First-principles data

gaseous Ni(CH3)Cl by ωB97X-D3(BJ) -> permanent electric dipole moment (μ) 3.09 D